When Mn substituting for Ti (15-fold site) in Ti5Sn3 [P63/mcm] (1 in 20) is calculated with HSE06, the near-Fermi-level density of states (DOS, window half-width ≈ 0.4 eV) is 0.479 states/eV per atom, the spin polarization near E_F is 2.27 %, the total magnetization of the cell is 4.558 Bohr magnetons and the maximum atom-resolved spin moment is 4.378 Bohr magnetons. When a substitutional chromium impurity at the vanadium site (Cr_{V}) in VPt₂S₆ [No. 164] (1-in-4 replacement) is calculated with EV93, the near-Fermi-level density of states (DOS, window half-width ≈ 0.4 eV) is 0.298 states/eV per atom, the spin polarization near E_F is 69.19 %, the total magnetization of the cell is 5.332 Bohr magnetons and the maximum atom-resolved spin moment is 2.770 Bohr magnetons. When a substitutional zinc impurity at the platinum site (ZnPt) in Mg₆Rh₂Pt [No. 164] (1-in-4 replacement) is calculated with r2SCAN+SOC, the near-Fermi-level density of states (DOS, window half-width ≈ 0.4 eV) is 0.361 states/eV per atom. When a neutral boron interstitial (Bᵢ) in InB₃N₄ [No. 156] (32-atom supercell) is calculated with PBEsol, the near-Fermi-level density of states (DOS, window half-width ≈ 0.4 eV) is 0.207 states/eV per atom. When a neutral vacancy on the selenium sublattice (VSe) in Sc₃Se [No. 62] (32-atom supercell) is calculated with PBEsol, the near-Fermi-level density of states (DOS, window half-width ≈ 0.4 eV) is 1.171 states/eV per atom. We ran r2SCAN on a neutral vacancy on the oxygen sublattice (VO) in Zr₄C₂NO [No. 166] (32-atom supercell) and found that its near-Fermi-level density of states (DOS, window half-width ≈ 0.4 eV) is 0.294 states/eV per atom. When C15 TaCr₂ is calculated with LDA, the near-Fermi-level density of states (DOS, window half-width ≈ 0.4 eV) is 1.100 states/eV per atom. When a neutral vacancy on the nickel sublattice (VNi) in Ni₃Bi₂Se₂ [No. 199] (28-atom supercell) is calculated with r2SCAN, the near-Fermi-level density of states (DOS, window half-width ≈ 0.4 eV) is 0.344 states/eV per atom.